| Crystal | Symmetry | Case | Theory | Remark | Spin population summed over all Hf atoms [electrons] | Spin population summed over all O atoms [electrons] | Spin population summed over all Ta atoms [electrons] | Spin population summed over all Zr atoms [electrons] |
|---|---|---|---|---|---|---|---|---|
| HfO2 | Pca21 | Ta on Hf's site next to Zr on Hf's site, charge -1, spin 1, about C1 symmetry | DD-PBE0 on HSE06 geometries | the electron may be partly the host's own | 0.14 | 0.52 | 1.28 | 0.06 |